Computed values

formula & symmetry & case & functional & remark & electron affinity [eV] \\
\hline
CsAuSe2S & C2/c & (001) surface, 14.1 Å film & HSE & - & 2.9 \\
Ba2ThCu2Se5 & C2/m & (010) surface, 8.4 Å film & r²SCAN & - & 2.9 \\
MgCdSSe & Cm & (010) surface, 6.3 Å film & r²SCAN+D4 & - & 3.4 \\
Ba$_{2}$PbF$_{6}$(100) surface & Immm & 4.3 Å thick & GGA-PBEsol & - & 1.0 \\
ordered WSe$_{1.5}$Te$_{0.5}$ & P2/m & sheet, 1-layer-thick film & sX-LDA & doubtful & 4.1 \\
YAsS & Pnma & (010) surface, 3.8 Å film & DFT-LDA & - & 5.0 \\
CsClF$_{6}$(11$\bar{2}$0) surface & R$\bar{3}$ & 11.8 Å thick & r²SCAN & - & 4.6 \\
SrPbSe2 & P4/mmm & (110) surface, 12.3 Å film & HISS+SOC & - & 3.4 \\
SbAlTe$_{3}$(100) surface & P$\bar{1}$ & 8.1 Å thick & N12-SX & - & 3.7 \\
CdZn$_{2}$Se$_{3}$(010) surface & Cc & 18.4 Å thick & DFT-LDA & - & 4.7 \\
Cd$_{2}$ZnSe$_{3}$(11$\bar{2}$0) surface & P3m1 & 10.5 Å thick & r²SCAN+rVV10 & - & 4.2 \\
PbCd2STe2 & P3m1 & (11-20) surface, 4.7 Å film & GGA-PBEsol & - & 3.2 \\
BiAsS$_{3}$(001) surface & Pnma & 6.5 Å thick & GGA-PBEsol & - & 4.6 \\
double perovskite Ca$_{2}$ScOsO$_{6}$(010) surface & - & 8.4 Å thick & HSE & not the ground state & 3.8 \\
AlB2P2As & I-4m2 & (100) surface, 6.9 Å film & HSE & - & 4.9 \\
Sn$_{2}$PtS$_{6}$ & C2/m & sheet, 1-layer-thick film & r²SCAN+D3(BJ)-ATM & - & 4.9 \\
K$_{2}$NaSbO$_{4}$(100) surface & I$\bar{4}$ & 6.1 Å thick & DFT-LDA & - & 2.9 \\
ordered Mg$_{0.5}$Zn$_{0.5}$S(110) surface & Pmn2$_{1}$ & 10.1 Å thick & WC & - & 3.5 \\
Sb$_{2}$S$_{2}$Te & R$\bar{3}$m & sheet, 1-layer-thick film & rev-vdW-DF2 & - & 5.0 \\
ordered Hf$_{0.4}$Zr$_{0.2}$Ti$_{0.4}$S$_{2}$ & C2/m & sheet, 2L & rev-vdW-DF2 & - & 5.8 \\
CdSiPAs(010) surface & Cc & 12.2 Å thick & PBEsol+D3 & - & 4.3 \\
BaTeS$_{3}$(001) surface & Pnma & 11.0 Å thick & SG4 & - & 2.8 \\
BaCuSeF(100) surface & P4/nmm & 4.2 Å thick & r²SCAN & - & 2.4 \\
Na$_{6}$OTe$_{2}$(10$\bar{1}$0) surface & P$\bar{3}$m1 & 5.9 Å thick & MS0 & - & 3.4 \\
LaFI$_{2}$ & P6$_{3}$/mmc & sheet, 4L & TASK & - & 3.2 \\
Pb$_{4}$AsI$_{5}$(100) surface & C2/m & 9.6 Å thick & LAK & - & 3.7 \\
ordered W$_{0.5}$Mo$_{0.5}$S$_{0.5}$Se$_{1.5}$ & - & sheet & N12-SX & doubtful & 3.5 \\
MoSSe & Pmmn & sheet, 4L & rVV10 & - & 4.4 \\
ordered Ga$_{0.75}$Al$_{0.25}$P$_{0.75}$Sb$_{0.25}$(11$\bar{2}$0) surface & R3m & 4.0 Å thick & GGA-PBEsol & - & 3.8 \\
AlGeTe$_{3}$ & - & sheet & HSEsol & - & 3.9 \\
germanium disulfide(010) surface & Fdd2 & 20.7 Å thick & TPSS & - & 4.4 \\
ordered Mg$_{0.2}$Cd$_{0.8}$S$_{0.6}$Se$_{0.4}$(11$\bar{2}$0) surface & R3m & 8.3 Å thick & r²SCAN+D3(BJ) & - & 4.0 \\